First-principles data

Calculations on GaSBr (C2/m) with LDA (remark: doubtful) yield a hole effective mass mh* harmonically averaged over directions of 0.885 m_e.